According to DD-PBE0 on r2SCAN geometries, an extra Pb atom in organosilicate glass (SiCOH) with two methyl groups to three Si (mean over cells' lowest sites) (remark: not checked against measurements; the glass is a bond-switching model) has a (2+/+) CTL above the VBM of 4.19 eV and a (+/0) CTL above the VBM of 5.88 eV.
At the HISS level, a silicon vacancy defect paired with silicon-site carbon in zinc-blende Si0.5Ge0.5 (space group No. 216) (chemically ordered alloy, total spin moment of 1 μ_B in the -1 charge state and 0 μ_B in the -2 charge state) (remark: the spin is unsure; the same atoms are lower as another defect; this method missed its lab check) shows a (-/2-) CTL above the VBM of 1.06 eV and a (-/2-) CTL below the CBM of 0.29 eV.
At the rev-vdW-DF2 level, intralayer Fe interstitial in free-standing monolayer 2H-MoS2 (remark: the same atoms are lower as another defect; such values missed their lab check) shows a (2+/+) CTL above the VBM of -0.48 eV, a (2+/+) CTL below the CBM of 2.21 eV and a Fermi-level position of the +2/+1 charge-state transition, with the vacuum level as zero of -6.64 eV.
According to r2SCAN+rVV10 with HSE06 band edges, arsenic-site zinc in monoclinic As2Se3 (space group No. 14) (4e Wyckoff site, 3 Se neighbours, mean distance 2.42 Å) (remark: a charge may not be stable; this method missed its lab check) has a (3+/+) CTL above the VBM of 0.19 eV, a (3+/+) CTL below the CBM of 1.81 eV, a (+/-) CTL above the VBM of 0.45 eV and a (+/-) CTL below the CBM of 1.55 eV.